Calculated properties

Calculations on cubic Rb3Sb (space group Fm-3m) with diffusion Monte Carlo on cohesion (with LDA's fixed nodes) yield a DMC atomization energy per atom of 1.76 eV atom⁻¹. With diffusion Monte Carlo on cohesion (with LDA's fixed nodes), we obtain for orthorhombic Li2SiS3 (space group Cmc2_1) a DMC atomization energy per atom of 4.01 eV atom⁻¹. With diffusion Monte Carlo on cohesion (with LDA's fixed nodes), we obtain for BaAlPH2 (space group Pnma) a DMC atomization energy per atom of 3.41 eV atom⁻¹. Calculations on triclinic chloryl fluoride (space group P-1) with diffusion Monte Carlo on cohesion (with LDA's fixed nodes) yield a DMC atomization energy per atom of 1.93 eV atom⁻¹.